DFT results

PBE0-D3(BJ) gives the gas-phase reaction GeH3(OH) → GeH2(OH) + H a Ge-H distance to the leaving ligand in the reactant of 1.532 Å, a total Wiberg-Mayer bond order to the leaving ligand of 0.93, a relaxed force constant of the bond that breaks of 265 N/m, a Bader charge on the leaving ligand in the reactant of -0.35 e and an electronic dissociation energy to unrelaxed fragments of 352 kJ/mol.